First-principles data

Task: estimate the r²SCAN+U result for Cs9K3Mn2W4O24 (space group P-3m1).
Answer: E_form -2.1 eV atom⁻¹

Q: What does DFT (r2SCAN) give for the (111) surface of L12 TiPt3 (space group Pm-3m)?
A: The r2SCAN E_ads(H₂S, molecular) is -0.63 eV.

Task: estimate the r²SCAN+D4 result for GaSCl (space group P3c1).
Answer: volume per atom 24 Å^3/atom

Q: What does DFT (r2SCAN) give for Th₂Zn₆Y₂O₆S₇ (space group P4̄m2)?
A: The E_form is -2.3 eV atom⁻¹.

Task: estimate the r²SCAN+rVV10 result for Ba₄Ge₂Te₃ (space group F4̄3m).
Answer: E_form -1.3 eV atom⁻¹

Q: What does r²SCAN+rVV10 give for ZnGa2SnN4 (space group Pc)?
A: The computed bandgap is 1.3 eV.

Task: estimate the DFT (r2SCAN) result for AlBiF₆ (space group R3̄).
Answer: computed bandgap 6.1 eV

Task: estimate the r²SCAN+rVV10 result for PdNd₂BaO₅(201) surface (space group P4/mbm).
Answer: E_surf 1.6 J/m2

Task: estimate the DFT (r2SCAN) result for Al₄Ra (space group I4/mmm) (elements: metals).
Answer: minimum swap energy ΔE_swap over pairs of unlike atoms 4.19 eV

Q: What does DFT (r2SCAN) give for NiZr₃ (space group Cmcm)?
A: The magnetization M is 0.0 μB/atom.

Task: estimate the r²SCAN+rVV10, against HSE06's band edges result for substitutional Al on the Sn site (AlSn) in SnZn₃PN₅ (space group P2₁).
Answer: EA − EV for Al 0.42 eV and depth of the defect's deepest level from the nearer band edge 0.42 eV

Task: estimate the derived from HSE06, and from the study of doping limits (r²SCAN, against HSE06's band edges) result for Al₂Si₃₄C₃₅O (space group Amm2).
Answer: separation of the n-type and p-type Fermi-level pinning energies 1.06 eV

Q: What does DFT (r2SCAN) give for ZrCr₄N₅ (space group I4/m)?
A: The B0 is 244 GPa.

Task: estimate the DFT (r2SCAN) result for MoHfO₅ (space group Pnma).
Answer: surface energy weighted by Wulff facet area fractions 0.53 J/m2, percentage of total facet area from the dominant form in the equilibrium morphology 56 %, flatness of the Wulff construction 1.08, elongation of the crystal's equilibrium form 1.3, equilibrium morphology sphericity 0.84 and formation energy at a particle size of 5 nm -2.658 eV atom⁻¹

Task: estimate the hybrid DFT (HSE06) result for TiTl₂O₅ (space group C2/m).
Answer: volume per atom 13 Å^3/atom

Q: What does HSEsol give for Al₂BeCaLi₂N₄ (space group Pc)?
A: The volume per atom is 10 Å^3/atom.

Task: estimate the DFT (r2SCAN) result for GaZr₂ (space group P6₃/mmc).
Answer: G-modulus 56 GPa and E 145 GPa

Task: estimate the DFT (PBEsol) result for Ga₂IrY₃La₃(101̄0) surface (space group P6̄2m).
Answer: E_surf 1.1 J/m2

Task: estimate the hybrid DFT (HSE06) result for TiAl₆Cu₁₀Te₁₆ (space group I4̄3m).
Answer: computed minimum direct band gap 2.08 eV

Task: estimate the DFT (LDA) result for Al₃Pa (space group Pm3̄m) (compare: structure).
Answer: DFT-LDA atomic volume 19.08 Å^3/atom and E_form calculated within the LDA -0.209 eV atom⁻¹

Task: estimate the DFT (r2SCAN) result for the (0001) surface of V4Au2C3 (space group P-6m2).
Answer: E_surf 0.9 J/m2

Q: What does DFT (r2SCAN) give for Nb₂HfCa₂RbCsO₁₀ (space group P2₁)?
A: The G-modulus is 40 GPa and the E is 100 GPa.

Q: What does DFT (r2SCAN) give for the (111) surface of MnCoB2 (space group Amm2)?
A: The E_surf is 2.0 J/m2.

Q: What does DFT (PBEsol) give for BeIr₄B₃(112) surface (space group I4/mcm)?
A: The work function is 5.0 eV.